crystal	space group	case	theory	remark	result
Cs1 In5 S8	No. 12	-	DFT-r2SCAN	-	formation energy -0.90 eV/atom
Cl1 Mg1 Sb1 Te2	No. 12	-	DFT-HSE06	-	calculated band gap 1.87 eV
Ni3 Si2 Ti1	No. 187	keeping the VNi3Si2 lattice	DFT-r2SCAN	-	density of states within about 0.2 eV of the Fermi level 0.530 states/eV per atom; spin polarisation near the Fermi level 15.38 %; largest spin moment on one atom 0.404 μB
Ga1 H5 K2	No. 123	-	PET-OMat-S (machine-learned potential)	-	volume 15.8 Å³/atom
Hf5 In2 Sn1	No. 139	-	optB88-vdW	-	density of states within about 0.2 eV of the Fermi level 0.785 states/eV per atom
Bi2 Nb3 V1 Zr3	No. 189	-	SOGGA	-	calculated band gap 0.00 eV
TiOsFeAl	F-43m	+3.6% biaxial strain in the (001) plane	OFR2	-	density of states within about 0.2 eV of the Fermi level 0.780 states/eV per atom; mean Fermi velocity 2.419 10⁵ m/s; spin polarisation near the Fermi level -74.05 %; largest spin moment on one atom 1.076 μB; energy relative to the unstrained cell 33.64 meV/atom; mean in-plane stress, positive in tension 11.25 GPa
Al2 Ge2 K1 Na1	No. 99	at 6 GPa	DFT-r2SCAN	-	volume 20.7 Å³/atom
Au3 Br6 Cl1 I2	No. 12	-	DFT-PBEsol	-	shear modulus (Hill average) 6.14 GPa; Young's modulus (Hill average) 16.95 GPa; Poisson's ratio (Hill average) 0.381; longitudinal speed of sound in a polycrystal 2.271 km/s; transverse speed of sound in a polycrystal 0.996 km/s; elastic Debye temperature 107.3 K
B1 Ga3 N3 Sb1	No. 8	at 9 GPa	DFT-PBEsol	-	density of states within about 0.2 eV of the Fermi level 0.260 states/eV per atom
Cd2 O8 V3	No. 12	-	DFT-r2SCAN	-	net magnetic moment 0.23 μB/atom
Fe2 Pd1	No. 164	-	DFT-HSE06	-	volume 13.9 Å³/atom
MgV2O5	Cmcm	-	DFT-PBEsol	doubtful	hole mass (harmonic mean over directions) 4.789 m_e
Ag2 Al1 Au1	No. 123	-	EAM (force field)	doubtful: it relaxed to a cell whose proportions differ from the given one's by over 8%	volume 16.8 Å³/atom
Hf2AuAl	I4/mmm	-	rSCAN	-	density of states within about 0.2 eV of the Fermi level 0.814 states/eV per atom; mean Fermi velocity 4.416 10⁵ m/s
RuZrNbN2	R3m	-	PET-OMat-S (machine-learned potential)	-	elastic constant C44 59.09 GPa; Poisson's ratio (Hill average) 0.360; longitudinal speed of sound in a polycrystal 6.379 km/s; transverse speed of sound in a polycrystal 2.980 km/s; elastic Debye temperature 429.1 K
Au1 Fe4 Hf5	No. 123	-	SG4	-	density of states within about 0.2 eV of the Fermi level 0.536 states/eV per atom
In3 O2 Y6	No. 139	under biaxial strain of +1.6% in the (001) plane	HISS	-	calculated band gap 0.00 eV
Co1 Cs2 F1 S1 Se1	No. 8	+2% [11-20] uniaxial strain	PET-OMat-S+D3(BJ) (machine-learned potential)	-	volume 23.1 Å³/atom
Ag1 Mg1 Y2	No. 123	-	PET-OMat-S (machine-learned potential)	without LO-TO splitting	highest zone-center phonon frequency 220 cm-1
Ag1 Au1 In5 Pd5	No. 8	-	WC	-	density of states within about 0.4 eV of the Fermi level 0.381 states/eV per atom
C10H10Cl4N2Zn	No. 14	-	OFR2	-	calculated band gap 2.16 eV
Ir4 Sn1 Zn3	No. 139	-	DFT-HSE06	-	lowest optical phonon at the zone centre (negative if imaginary) 102.3 cm⁻¹
Fe1 Ni1 Se1	No. 164	-	rSCAN	doubtful: it includes the strain energy of another functional's geometry	formation energy -0.17 eV/atom